{"compound": "Ag₂BeSnTe₄", "space_group": "I4̄2m", "method": "r2SCAN+SOC", "remark": "The undoped crystal's own electrons and holes change the coefficient by 10 μV/K or more up to 10²⁰ per cm³ at 300 K, up to 10²⁰ at 600 K and up to 10²¹ at 900 K, and the second set's often at heavier doping and lower temperature too. Those values, of which some even have their sign reversed, hang on the overlap, and on giving electrons and holes the same relaxation time. r2SCAN can close a real gap", "S (undoped, τ ∝ 1/DOS, 300 K) [uV/K]": -35, "S (undoped, τ ∝ 1/DOS, 600 K) [uV/K]": -36, "S (undoped, τ ∝ 1/DOS, 900 K) [uV/K]": -33}
{"compound": "BaCu₂GeSeS₃", "space_group": "P1", "method": "r2SCAN+SOC", "remark": "The undoped crystal's own electrons and holes change the coefficient by 10 μV/K or more up to 10¹⁸ per cm³ at 900 K, and the second set's often at heavier doping and lower temperature too. Those values hang on the gap, and on giving electrons and holes the same relaxation time. r2SCAN usually makes a gap too narrow. HSE06 gives these bands a gap of 1.60 eV", "S (undoped, τ ∝ 1/DOS, 600 K) [uV/K]": -394, "S (undoped, τ ∝ 1/DOS, 900 K) [uV/K]": -288}
{"compound": "YPSe₃S", "space_group": "P1̄", "method": "r2SCAN+SOC", "S (undoped, τ ∝ 1/DOS, 900 K) [uV/K]": -681}
{"compound": "NbSiSb", "space_group": "P4/nmm", "method": "r2SCAN+SOC", "remark": "The undoped crystal's own electrons and holes change the coefficient by 10 μV/K or more up to 10²¹ per cm³ at 300 K, up to 10²¹ at 600 K and up to 10²¹ at 900 K, and the second set's often at heavier doping and lower temperature too. Those values, of which some even have their sign reversed, hang on the overlap, and on giving electrons and holes the same relaxation time. HSE06 gives these bands no gap", "S (undoped, τ ∝ 1/DOS, 300 K) [uV/K]": -13, "S (undoped, τ ∝ 1/DOS, 600 K) [uV/K]": -16, "S (undoped, τ ∝ 1/DOS, 900 K) [uV/K]": -14}
{"compound": "Cu₃AuS₂", "space_group": "P1", "method": "r2SCAN+SOC", "remark": "The undoped crystal's own electrons and holes change the coefficient by 10 μV/K or more up to 10¹⁸ per cm³ at 600 K and up to 10¹⁹ at 900 K, and the second set's often at heavier doping and lower temperature too. Those values, of which some even have their sign reversed, hang on the gap, and on giving electrons and holes the same relaxation time. r2SCAN usually makes a gap too narrow. HSE06 gives these bands a gap of 1.12 eV", "S (undoped, τ ∝ 1/DOS, 300 K) [uV/K]": -144, "S (undoped, τ ∝ 1/DOS, 600 K) [uV/K]": -112, "S (undoped, τ ∝ 1/DOS, 900 K) [uV/K]": -128}
{"compound": "ordered ZnSe₀.₇₅S₀.₂₅", "space_group": "R3m", "method": "r2SCAN+SOC", "S (undoped, τ ∝ 1/DOS, 900 K) [uV/K]": -1007}
{"compound": "ordered Hf₀.₅Ti₀.₅S₃", "space_group": "Pm", "method": "r2SCAN+SOC", "remark": "The undoped crystal's own electrons and holes change the coefficient by 10 μV/K or more up to 10¹⁹ per cm³ at 900 K, and the second set's often at heavier doping and lower temperature too. Those values hang on the gap, and on giving electrons and holes the same relaxation time. r2SCAN usually makes a gap too narrow. HSE06 gives these bands a gap of 1.46 eV", "S (undoped, τ ∝ 1/DOS, 600 K) [uV/K]": -56, "S (undoped, τ ∝ 1/DOS, 900 K) [uV/K]": -77}
{"compound": "Ca₂CdAs₂", "space_group": "Cmc2₁", "method": "r2SCAN+SOC", "S (undoped, τ ∝ 1/DOS, 900 K) [uV/K]": -494}
{"compound": "CaCuScTe₂Se", "space_group": "Cmcm", "method": "HSE06+SOC", "S (undoped, τ ∝ 1/DOS, 600 K) [uV/K]": 187, "S (undoped, τ ∝ 1/DOS, 900 K) [uV/K]": 72}
{"compound": "ErPdP", "space_group": "Pnma", "method": "r2SCAN+SOC", "remark": "The undoped crystal's own electrons and holes change the coefficient by 10 μV/K or more up to 10¹⁹ per cm³ at 300 K, up to 10²⁰ at 600 K and up to 10²⁰ at 900 K, and the second set's often at heavier doping and lower temperature too. Those values, of which some even have their sign reversed, hang on the overlap, and on giving electrons and holes the same relaxation time. r2SCAN can close a real gap. In the DFT code and without spin-orbit coupling, HSE06 gives these bands no gap", "S (undoped, τ ∝ 1/DOS, 300 K) [uV/K]": 26, "S (undoped, τ ∝ 1/DOS, 600 K) [uV/K]": 47, "S (undoped, τ ∝ 1/DOS, 900 K) [uV/K]": 53}
{"compound": "AgGaGeSe4", "space_group": "I-4", "method": "r2SCAN+SOC", "S (undoped, τ ∝ 1/DOS, 900 K) [uV/K]": -858}
{"compound": "1T-HfS2", "space_group": "P-3m1", "method": "HSE06+SOC", "S (undoped, τ ∝ 1/DOS, 900 K) [uV/K]": 191}